DFT results

The reaction SnH4(g) → SnH3* + H* (dissociative adsorption; SnH3 goes to the Si adatom and H to the Si rest atom) at an adatom and the nearest rest atom (bare Si and bare Si) on clean adatom-covered Si(111)-(2×2) surface (1.54 nm² supercell) was studied in HSE06-D3(BJ)//r2SCAN+rVV10 (remark: r2SCAN+rVV10 missed its lab check on barriers; a barrierless path may exist; a lower path may exist), where its activation barrier (from the adsorbed state) equals 0.10 eV, its transition-state energy (relative to the separated reactants) equals -0.33 eV and its overall barrier (largest rise from any state to a later one) equals 0.10 eV.